orthorhombic Zn2HfO4 [No. 55], substitutional Nb impurity at the Hf site, substituted fraction x = 1/4 by HSE12 (remark: doubtful) -> calculated widest band gap in the vicinity of the Fermi level 2.380 eV